DFT results

[transition-state theory on r2SCAN+rVV10] bare Ru(0001) slab, HfCl4 adsorbed on a full inhibitor layer of imidazole (bound by imidazole → C3H3N2* + ½ H2; 4.4 per nm²), less one molecule per cell,, 1.57 nm² surface unit cell, gas-phase pressure of 10 Pa (remark: not checked against measurements; with estimated vibrations): log10 of the equilibrium fractional coverage by the intact molecule at 250 °C, ignoring reactions = 0.0
[transition-state theory on optB88-vdW//r2SCAN+rVV10] H-terminated Si0.5Ge0.5(100)-(2×1) (one H per dimer atom), SiH3Cl adsorbed, 1.22 nm² surface unit cell, gas-phase pressure of 10 Pa (remark: not checked against measurements; one random arrangement of the alloy): log10 of the equilibrium fractional coverage by the intact molecule at 250 °C, ignoring reactions = -8.5
[transition-state theory on HSE06-D3(BJ)//r2SCAN+rVV10] OH-terminated a-MoO3 (4.1 OH/nm²) as a model for molybdenum native oxide, reaction O-H* + Ru(EtCp)2 → O-Ru(EtCp)* + EtCpH (Ru(EtCp)2 = bis(ethylcyclopentadienyl)ruthenium) at a full inhibitor layer of 3-hexyne (bound by hexyne + H* → C6H11*; 2.7 per nm²), less one molecule per cell,, 1.46 nm² surface unit cell, gas-phase pressure of 10 Pa (remark: not checked against measurements; an unconfirmed saddle; one patch of a glass that a learned potential made; with estimated vibrations): log10(k/s⁻¹) from the adsorbed state at 250 °C = -12.9
[transition-state theory on r2SCAN+rVV10] bare Mo(110) slab, Mo(CO)6 adsorbed on a full inhibitor layer of iodoethane (bound by EtI → C2H5* + I*; 2.6 per nm²), in-plane cell area 1.54 nm² (remark: not checked against measurements; it binds more strongly between the inhibitors; the inhibitors move aside, over an unknown barrier; with estimated vibrations): log10 of the rate coefficient for molecular desorption in s⁻¹ at 150 °C = 12.6
[transition-state theory on HSE06-D3(BJ)//r2SCAN+rVV10] a-SiO2 with an OH site density of 4.1 sites/nm², reaction O-H* + MoCl5 → O-MoCl4* + HCl at a full inhibitor layer of (dimethylamino)dimethyl(octyl)silane (bound by SiMe2(nOct)(NMe2) + H* → SiC10H23* + C2H7N; 2.8 per nm²), less one molecule per cell,, 1.45 nm² surface unit cell, gas-phase pressure of 10 Pa (remark: not checked against measurements; one patch of a glass that a learned potential made; the reference layer relaxed to a lower form; the slab has a lower form; with estimated vibrations): log10 of the site-normalised net rate (s⁻¹) at 250 °C, parallel reactions not considered = -0.8, log10 of the site-normalised net rate (s⁻¹) at 400 °C, parallel reactions not considered = -1.1, log10 of the site-normalised net rate (s⁻¹) at 550 °C, parallel reactions not considered = -1.3
[transition-state theory on optB88-vdW//r2SCAN+rVV10] bare W(110) slab, reaction MoCl5 → MoCl4* + Cl* at a full inhibitor layer of butylsilane (bound by SiH3(nBu) → SiC4H11* + ½ H2; 4.7 per nm²), 1.48 nm² surface unit cell, gas-phase pressure of 10 Pa (remark: not checked against measurements; from a constrained structure, not a true saddle; other bonds change too; the adsorbed precursor is ionized, so this holds only at about one per cell; the inhibitors move aside, over an unknown barrier; the top is only an upper limit; the top may be a constrained point on the way into the layer; with estimated vibrations): log10(k/s⁻¹) from the adsorbed state at 400 °C = 4.1
[rev-vdW-DF2//r2SCAN+rVV10] W native oxide, modeled as a-WO3 with 4.1 OH/nm², bis(ethylbenzene)molybdenum adsorbed, in-plane cell area 1.46 nm² (remark: not checked against measurements; an electron probably moves on adsorption; one patch of a glass that a learned potential made; the adsorbed molecule is an ion): adsorption energy of the intact molecule, negative when bound = -1.48 eV
[transition-state theory on rev-vdW-DF2//r2SCAN+rVV10] disordered RuO2 layer on Ru(0001), with 3.8 OH per nm² (a model of ruthenium's native oxide), carrying the product of O-H* + MoO2Br2 → O-MoO2Br* + HBr, reaction MoO2Br* + H2 → MoHO2* + HBr, 1.57 nm² surface unit cell, gas-phase pressure of 10 Pa (remark: not checked against measurements; its electronic state is in doubt; one patch of a glass that a learned potential made): log10 of the site-normalised net rate (s⁻¹) at 150 °C, parallel reactions not considered = -13.2, log10 of the site-normalised net rate (s⁻¹) at 250 °C, parallel reactions not considered = -10.3, log10 of the site-normalised net rate (s⁻¹) at 350 °C, parallel reactions not considered = -8.2, log10 of the site-normalised net rate (s⁻¹) at 450 °C, parallel reactions not considered = -6.8
[transition-state theory on HSE06-D3(BJ)//r2SCAN+rVV10] hydroxylated (0001) surface of hexagonal La2O3 with 10.0 OH groups per nm², MoO2Cl2 adsorbed, in-plane cell area 1.20 nm² (remark: not checked against measurements; includes a surface proton's move; the slab has a lower form; the surface has many forms, and lower ones may exist): Arrhenius activation energy Ea,des for desorption of the intact molecule, T = 250 °C = 3.20 eV, log10 of the rate coefficient for molecular desorption in s⁻¹ at 150 °C = -19.2, log10 of the rate coefficient for molecular desorption in s⁻¹ at 250 °C = -11.9, log10 of the rate coefficient for molecular desorption in s⁻¹ at 350 °C = -7.0, log10 of the rate coefficient for molecular desorption in s⁻¹ at 450 °C = -3.4
[r2SCAN+rVV10] surface-chlorinated (-111)-oriented monoclinic HfO2 carrying 2.3 terminally bound and 6.9 bridge-bonded Cl per nm², reaction Cl* + RuO4 → RuO4Cl* (bound by one of its O in the place of that Cl), in-plane cell area 1.31 nm² (remark: includes the strain of a crowded layer): dTS(Ru–Cl) of the bond formed in the reaction = 2.45 Å, dTS(O–Hf) of the bond formed in the reaction = 2.09 Å, dTS(Cl–Hf) of the bond cleaved in the reaction = 3.06 Å, lower bound for the imaginary normal-mode frequency of the first-order saddle point = 48 cm^-1, ΔE_ZPE of the transition state with respect to the isolated reactants = 0.03 eV
[r2SCAN+rVV10] TiC (100), bare, tetrakis(dimethylamido)hafnium adsorbed, in-plane cell area 1.21 nm²: difference in cell dipole moment, after minus before adsorption (positive if its positive end points outward) = 0.56 e Å, adsorbate-induced work function shift = -0.81 eV, shift in the adsorption energy due to zero-point vibrations = 0.15 eV, ΔS_ads (harmonic, 250 °C, 1 bar) = -304 J/(mol K)
[transition-state theory on HSE06-D3(BJ)//r2SCAN+rVV10] NH2/NH-terminated amorphous Si3N4 (4.3 NH2/nm², 4.3 NH/nm²), bis(ethylcyclopentadienyl)ruthenium adsorbed on a full inhibitor layer of (3-aminopropyl)triethoxysilane (bound by APTES → SiC9H22NO3* + H*; 1.7 per nm²), less one molecule per cell,, 1.16 nm² surface unit cell, gas-phase pressure of 10 Pa (remark: not checked against measurements; one patch of a glass that a learned potential made; the slab has a lower form; with estimated vibrations): log10 of the equilibrium fractional coverage by the intact molecule at 250 °C, ignoring reactions = -3.1
[transition-state theory on r2SCAN+rVV10] bare Cu(110), reaction Ru(EtCp)2 → Ru(EtCp)* + EtCp* (Ru(EtCp)2 = bis(ethylcyclopentadienyl)ruthenium) at a full inhibitor layer of (dimethylamino)trimethylsilane (bound by SiMe3(NMe2) → SiC5H14N* + ½ H2; 1.9 per nm²), 1.08 nm² cell, gas at 10 Pa (remark: not checked against measurements; a surface atom is drawn up, over an unknown barrier; from a constrained structure, not a true saddle; the inhibitors move aside, over an unknown barrier; with estimated vibrations): log10 of the prefactor of the reaction from the adsorbed state in s⁻¹ at 250 °C = 13.6, log10(k/s⁻¹) from the adsorbed state at 250 °C = -24.1
[transition-state theory on rev-vdW-DF2//r2SCAN+rVV10] Cu2O(100) model of the Cu native oxide, with 5.6 bridging OH sites per nm², reaction O-[C4H12NSi]* + HfCl4 → O-HfCl3* + [C4H12NSi]Cl at a full inhibitor layer of bis(dimethylamino)dimethylsilane (bound by SiMe2(NMe2)2 + H* → SiC4H12N* + C2H7N; 1.4 per nm²), less one molecule per cell,, 1.43 nm² surface unit cell, gas-phase pressure of 10 Pa (remark: not checked against measurements; with estimated vibrations): log10(k/s⁻¹) from the adsorbed state at 250 °C = -5.8
[transition-state theory on rev-vdW-DF2//r2SCAN+rVV10] bare WC(0001), W-terminated, reaction MoO2Cl2 → MoO2Cl* + Cl*, 0.88 nm² surface unit cell, gas-phase pressure of 10 Pa (remark: this method missed its lab check on sticking probabilities; a lower, reacted state exists; an upper limit; no saddle was found): log10 of the reactive sticking coefficient at 250 °C = 0.0
[rev-vdW-DF2//r2SCAN+rVV10] hydroxylated m-ZrO2(-111) with 4.5 × 10¹⁴ bridging OH/cm², reaction Mo(cht)(CO)3 → Mo(cht)(CO)2* + CO (Mo(cht)(CO)3 = tricarbonyl(cycloheptatriene)molybdenum), in-plane cell area 1.33 nm² (remark: not checked against measurements): reaction energy from the separated reactants to the adsorbed products = 0.04 eV, overall energy change of reaction from isolated reactants to isolated products = 0.24 eV, E_des of the gaseous product = 0.20 eV
[r2SCAN+rVV10] a-Al2O3 with an OH site density of 7.2 sites/nm², reaction O-H* + MoO2Cl2 → O-MoO2Cl* + HCl at a full inhibitor layer of octylphosphonic acid (bound by OctPO3H2 → OctPO3H2*; 4.5 per nm²), in-plane cell area 1.11 nm² (remark: an unconfirmed saddle; one patch of a glass that a learned potential made; the reference layer relaxed to a lower form; the slab has a lower form): qB(reacting O, TS) from Bader charge analysis = -1.38 e, qB(reacting H, TS) from Bader charge analysis = 0.46 e, qB(reacting Mo, TS) from Bader charge analysis = 2.63 e, qB(reacting Cl, TS) from Bader charge analysis = -0.54 e
[optB88-vdW//r2SCAN+rVV10] bare TiN(100), reaction [C6H6N]* + GaMe3 → Me* + [C6H6N]GaMe2 (GaMe3 = trimethylgallium) at a full inhibitor layer of aniline (bound by aniline → C6H6N* + ½ H2; 4.5 per nm²), less one molecule per cell,, 1.78 nm² cell (remark: not checked against measurements): ETS − E(separated reactants) = 0.06 eV, barrier height measured from the adsorbed state = 0.97 eV, reaction energy from the separated reactants to the adsorbed products = 0.01 eV, overall energy change of reaction from isolated reactants to isolated products = 1.47 eV
[transition-state theory on optB88-vdW//r2SCAN+rVV10] bare TiSi2(001) in the C54 phase, reaction Hf(NMe2)4 → C8H23HfN4* + H* (by C-H scission; Hf(NMe2)4 = tetrakis(dimethylamido)hafnium) at a full inhibitor layer of aniline (bound by aniline → C6H6N* + H*; 4.5 per nm²), less one molecule per cell,, 1.57 nm² surface unit cell, gas-phase pressure of 10 Pa (remark: not checked against measurements; assumes that the H is carried off; other bonds change too; the inhibitors move aside, over an unknown barrier; the slab has a lower form; with estimated vibrations): log10 of the site-normalised net rate (s⁻¹) at 150 °C, parallel reactions not considered = -17.5, log10 of the site-normalised net rate (s⁻¹) at 250 °C, parallel reactions not considered = -15.5, log10 of the site-normalised net rate (s⁻¹) at 350 °C, parallel reactions not considered = -14.2
[transition-state theory on ωB97M-V//r2SCAN+rVV10] Si(100)-(2×1), with one H on each dimer atom, reaction Ru(acac)2(CO)2 → RuC12H14O6* (in which the surface's Si-Si bond parts; Ru(acac)2(CO)2 = bis(acetylacetonato)dicarbonylruthenium), 2.36 nm² cell, gas at 10 Pa (remark: r2SCAN+rVV10 missed its lab check on sticking probabilities; with estimated vibrations): log10 of the site-normalised net rate (s⁻¹) at 150 °C, parallel reactions not considered = -26.2, log10 of the site-normalised net rate (s⁻¹) at 250 °C, parallel reactions not considered = -21.6, log10 of the site-normalised net rate (s⁻¹) at 350 °C, parallel reactions not considered = -18.4, log10 of the site-normalised net rate (s⁻¹) at 450 °C, parallel reactions not considered = -16.1
[transition-state theory on HSE06-D3(BJ)//r2SCAN+rVV10] (0001) surface of wurtzite CoO bearing 5.7 bridging OH groups per square nanometre, representing cobalt native oxide, reaction C4H12NSi* + H2 → C4H13NSi + H* at a full inhibitor layer of bis(dimethylamino)dimethylsilane (bound by SiMe2(NMe2)2 + H* → SiC4H12N* + C2H7N; 2.8 per nm²), 1.40 nm² surface unit cell, gas-phase pressure of 10 Pa (remark: r2SCAN+rVV10 missed its lab check on layers' densities and losses; a higher saddle may lie on the way; with estimated vibrations): log10(k/s⁻¹) from the adsorbed state at 250 °C = -11.7
[r2SCAN+rVV10] AlN(0001), with NH2 on three in four of the top Al atoms and NH3 on the rest, carrying the product of N-H* + Ru(EtCp)(dmpd) → N-Ru(EtCp)* + Hdmpd, H2 adsorbed, in-plane cell area 1.00 nm² (remark: not checked against measurements; the polar slab has an unscreened field; the precursor's own reaction is doubtful): adsorption energy of the intact molecule, negative when bound = -0.13 eV
[r2SCAN+rVV10] bare cubic TaN(100), distorted, reaction butanal → C4H7O* + H* (by C-H scission, with the H going to the surface's N), 1.54 nm² cell (remark: this method missed its lab check on barriers; a bond of the adsorbed molecule is much longer than in the gas; its electronic state is in doubt; the ideal slab's distortion is peculiar to this cell): barrier height measured from the adsorbed state = 1.17 eV
[rev-vdW-DF2//r2SCAN+rVV10] 4H-SiC(0001) slab with every top-layer silicon atom terminated by one OH group, reaction O-H* + Hf(NEtMe)4 → O-Hf(NEtMe)3* + HNEtMe (Hf(NEtMe)4 = tetrakis(ethylmethylamido)hafnium), in-plane cell area 1.80 nm² (remark: not checked against measurements; on the hexagonally stacked one of this polytype's two terraces): overall energy change of reaction from isolated reactants to isolated products = -1.23 eV, ΔE_rxn (separated reactants → separated products, surface annealed) = -1.63 eV
[r2SCAN+rVV10] amorphous Ta2O5 with 4.7 OH per nm², carrying the product of O-H* + Ru(acac)2(CO)2 → O-Ru(acac)(CO)2* + Hacac, reaction Ru(acac)(CO)2* + H2 → RuH(CO)2* + Hacac, in-plane cell area 1.27 nm² (remark: one patch of a glass that a learned potential made; the precursor's own reaction is doubtful; the reference surface relaxed to a lower form; the slab has a lower form): qB(reacting Ru, TS) from Bader charge analysis = 1.35 e